SnTiS4 (#10), nanosheet, 1-layer
functional: PBE+D3(BJ)
IP: 6.31 eV

ordered Ga0.5Al0.5P0.5Sb0.5 (#160), (11-20) facet, t_film = 8.3 Å
functional: GGA-PBE
IP: 5.01 eV

ZrTiS4 (P21/m), (010) surface, 5.5 Å film
functional: GGA-PBEsol
IP: 6.13 eV

BiSb3Se3Te3, point defect Se(Te)^{×} (site 3 of 3) in a sheet, supercell size: 20 atoms
functional: GGA-PBE
remark: doubtful
IP: 5.19 eV

tetragonal rutile vanadium dioxide, (001) facet, t_film = 4.3 Å
functional: r²SCAN
IP: 5.36 eV

rock-salt tin monotelluride, (110) facet, t_film = 4.5 Å
functional: HSE
IP: 4.90 eV

ordered GeS0.25Se0.25Te0.5 (#6), nanosheet, 1-layer
functional: r²SCAN
remark: doubtful
IP: 4.62 eV

silicon, (111) facet, d_slab = 15.7 Å, hydrogen termination
functional: revPBE
IP: 4.71 eV

ordered ZnS0.5Se0.5 (#156), (11-20) facet, t_film = 7.8 Å
functional: PBEsol+D3(BJ)
IP: 6.01 eV

calcium fluoride (#225), (111) facet, t_film = 18.8 Å
functional: LDA
IP: 8.41 eV
experiment: CaF2 (Fm-3m): ionisation energy = 11.96 eV (printed as work function, Fermi energy plus half the gap)

potassium hexachloropalladate (#225), (111) facet, t_film = 23.0 Å
functional: GGA-PBE
IP: 6.85 eV

wurtzite cadmium telluride, (10-10) facet, t_film = 12.1 Å
functional: PW91
IP: 5.36 eV
experiment: CdTe (F-43m): ionisation energy = 5.7 eV

lithium bromide, thin (001)-oriented layer, approx. thickness 14 Å, Ag instead of the outermost Li
functional: GGA-PBE
IP: 4.90 eV

antimony tritelluride (#166), nanosheet, 1-layer
functional: LAK
IP: 4.79 eV

lead sulphide, thin (001)-oriented layer, approx. thickness 12 Å, Sn instead of the outermost Pb
functional: r2SCAN+rVV10
IP: 4.71 eV

ZnSiS3 (Cc), (010) surface, 11.1 Å film
functional: HSE06@PBE
IP: 6.71 eV